Computed values

HgIn4As4Se (R3m), (11-20) surface, 4.3 Å film by PET-OMAD-S (machine-learned potential) → surface energy 0.37 J/m²
rhombohedral Ni₂Cu₄Al (112̄0) surface (R3m, #160), film thickness 5.1 Å by PET-OMat-S (machine-learned potential) → surface energy 1.67 J/m²
CaNiO3 (R-3c), (11-20) surface, 5.3 Å film by r2SCAN → surface energy 0.99 J/m²
monoclinic Zr₂NiCu (100) surface (P2₁/m, #11), film thickness 9.9 Å by vdW-DF3-opt2 (remark: doubtful: it includes the strain energy of another functional's geometry) → surface energy 2.15 J/m²
tetragonal Ca₃Ag₂Zn (110) surface (P4/mmm, #123), film thickness 10.2 Å by HSE06 (remark: doubtful: it includes the strain energy of another functional's geometry) → surface energy 0.61 J/m²
monoclinic Al₅P₂As₂Sb (010) surface (Cm, #8), film thickness 8.0 Å by r2SCAN → surface energy 0.81 J/m²
hexagonal Ba₂CuZn (101̄0) surface (P6₃/mmc, #194), film thickness 11.6 Å by PBEsol → surface energy 0.64 J/m²
tetragonal WRh₂ (001) surface (I4₁/amd, #141), film thickness 11.5 Å by HSE06 (remark: doubtful: it includes the strain energy of another functional's geometry) → surface energy 3.49 J/m²
monoclinic Y₂ZnSn (010) surface (P2₁/m, #11), film thickness 8.4 Å by SOGGA (remark: doubtful: it includes the strain energy of another functional's geometry) → surface energy 1.23 J/m²
tetragonal AuSn₅P₄ (100) surface (I4/mmm, #139), film thickness 7.8 Å by PET-MAD-S 1.6 (machine-learned potential) → surface energy 0.51 J/m²
PtCu3 (I4/mmm), (100) surface, 7.4 Å film by WC (remark: doubtful: it includes the strain energy of another functional's geometry) → surface energy 2.20 J/m²
orthorhombic CuSn₂ (100) surface (Pnma, #62), film thickness 10.7 Å by HSEsol (remark: doubtful: it includes the strain energy of another functional's geometry) → surface energy 0.71 J/m²
tetragonal Ti₂WRh (110) surface (P4/mmm, #123), film thickness 6.6 Å by HSE03 (remark: doubtful: it includes the strain energy of another functional's geometry) → surface energy 2.76 J/m²
Ti3TaSn2 (P-3m1), (10-10) surface, 12.1 Å film by HSE06 (remark: doubtful: it includes the strain energy of another functional's geometry) → surface energy 1.84 J/m²
monoclinic CaLaCuTe₃ (110) surface (P2₁/m, #11), film thickness 7.7 Å by HSEsol (remark: doubtful: it includes the strain energy of another functional's geometry) → surface energy 0.47 J/m²
tetragonal Ru₂CuO₆ (100) surface (P4₂/mnm, #136), film thickness 9.0 Å by r2SCAN → surface energy 1.31 J/m²